SiO2 on Si(111), Si atom (bonded to 3 O at 1.62 to 1.63 Å and 1 Si at 2.38 Å; 1.3 Å from the defect's centre; 6.0 Å into the amorphous SiO2 from the interface) at an O vacancy (charge 0; 5.1 Å into the amorphous SiO2 from the interface) in a stack by HSE06 ΔSCF (remark: atoms' shifts narrowly missed their lab check; one small model of the interface; the frozen core made Si's shifts 12% too large in test molecules) => EB(Si 2p, with defect) − EB(Si 2p, same atom without defect) -0.61 eV